Calculated properties

Crystal	Space group	Method	Remark	Excess enthalpy over a mechanical mixture of P3m1 PtNiCuAl$_{2}$ and P3m1 PtCoCuAl$_{2}$ [meV atom⁻¹]
monoclinic Pt$_{2}$CoNiCu$_{2}$Al$_{4}$	#8	OFR2	doubtful: it includes the strain energy of another functional's geometry	0.456